First-principles data

Calculations on monoclinic ZnSnSbP (space group Cc, monoclinic) with PBE0 yield a calculated energy band gap of 1.6 eV.
Calculations on the (1 1 0) facet of body-centered cubic columbium (18.7 Å slab) with EAM (force field) yield an E_surf of 2.0 J m⁻². In the lab, Nb (Im-3m) shows a mean surface energy of 2.1 J/m² (high temperature, printed temperature unit doubtful).
Calculations on the (101̄0) facet of anti-CdI2-type dititanium monoxide (space group P3̄m1, trigonal) (12.8 Å slab) with PBE (remark: doubtful: it includes the strain energy of another functional's geometry) yield an E_surf of 2.6 J m⁻².
Calculations on the (112̄0) facet of hcp yttrium (5.4 Å slab) with PBEsol yield an average distance from each atom to its closest neighbor of 3.362 angstrom, a distance between the top and bottom atomic planes of the slab of 3.423 angstrom and a minimum interatomic distance of 3.362 angstrom.
Calculations on the (112̄0) facet of ilmenite cadmium metastannate (11.0 Å slab) with PBEsol yield an average distance from each atom to its closest neighbor of 2.072 angstrom, a distance between the top and bottom atomic planes of the slab of 10.14 angstrom and a minimum interatomic distance of 1.994 angstrom.
Calculations on substitutional oxygen on the nitrogen site (O_N) (site 2 of 6) in trigonal ordered Hf₁.₅Zr₀.₅NbN₃ (space group P3m1, trigonal) (1 out of 18) with PBE yield an energy of substitution of -1.2 eV.
With PBE, we obtain for the (0 0 1) facet of orthorhombic platinum monosilicide (space group Pnma, orthorhombic) (9.0 Å slab) an average DOS within approximately ±0.2 eV of the Fermi level of 0.398 states/eV per atom.
With PBEsol, we obtain for hexagonal ordered SrAl₀.₇₅Ga₀.₂₅Ge (space group P6̄m2, hexagonal) an average DOS within approximately ±0.4 eV of the Fermi level of 0.407 states/eV per atom and a largest normal-mode wavenumber at the simulation cell's Brillouin-zone center of 356.8 cm⁻¹.